DFT results

Task: estimate the TASK result for a C dangling bond (backed by three Si, a C adatom over a second-layer C) with B in place of the C near the interface of SiO2 on the polar faces of 4H-SiC (0.4 Å into the amorphous SiO2 from interface 1, the Si face, (0001), of 4H-SiC against SiO2) (remark: one site in one model; shallow levels aren't counted).
Answer: thermodynamically stable charge state over the entire 4H-SiC band gap 0.00 e